Simulation summary

[DFT-r2SCAN] monoclinic AlCuHg₂SeTe₃ (Pc): calculated band gap = 0.43 eV
[TM] orthorhombic SnV₂W₃ (Cmmm): calculated band gap = 0.00 eV
[DFT-HSE06] orthorhombic Al₆Au₂Pd (100) surface (Immm), 6.3 Å film: calculated band gap = 0.00 eV
[DFT-PBEsol] V3C2 (R-3c): calculated band gap = 0.00 eV
[SCAN] monoclinic BrHK₂O (100) surface (P2₁/m), 6.3 Å film: calculated band gap = 3.94 eV
[HSE03] Cu₂Hf₃Rh, (110)-cut slab, about 9 Å thick ({110} on the underlying cubic axes), with Ni for the outermost Cu: calculated band gap = 0.00 eV
[DFT-HSE06] monoclinic InPd₂ (C2/m): calculated band gap = 0.00 eV
[DFT-HSE06] Sc2RuNi (Fm-3m), (110) surface, 6.7 Å film: calculated band gap = 0.00 eV